First-principles data

compound, system, functional, remark, Fermi contact coupling A_iso of ¹⁷O [MHz], principal ¹⁷O hyperfine coupling constant of smallest magnitude [MHz], intermediate-magnitude principal component of the oxygen-17 hyperfine interaction [MHz], largest-magnitude principal value of the ¹⁷O hyperfine tensor [MHz]
low-density amorphous InGaZnO4 (4.75 g/cm³), "O atom (neighbours Ga at 1.86 Å (which has 4 O), Zn at 1.96 Å (4 O), In at 2.10 Å (4 O); 3.12 Å from the defect) at an O vacancy (charge +1; the missing O was bonded to 2 In and 1 Ga; nearest metals Ga at 1.9 Å, In at 2.0 Å, In at 2.5 Å, Ga at 3.3 Å and In at 3.7 Å)", HSE06 on r2SCAN geometries, not checked against measurements; a learned potential made the glass; this form is never the stable one in HSE06, -47.5, -36.3, -36.7, -69.6